## C4CrCuSc4 [Cm]
r2SCAN results
energy of mixing ΔE_mix (reference states: Sc2CuC2 and Sc2CrC2, both in space group C2/m): -70.99 meV/atom